DFT results

| compound | method | remark | reaction energy relative to isolated adsorbed species, without coadsorbate interactions [eV] |
|---|---|---|---|
| decomposition of surface-bound AlHBr2 to surface-bound AlHBr and bromine adatom on Mo(110) | r²SCAN+rVV10//rev-vdW-DF2 | this method puts whole depositions too far uphill; a bond is so stretched that an adsorbate may be little more than its pieces | -0.66 |
| conversion of adsorbed CH3C(C)CHC(C)CH2 and adsorbed oxygen into adsorbed CH3C(C)CHC(C)CH and adsorbed OH on Ru(0001) | rev-vdW-DF2 | not checked against measurements | 0.95 |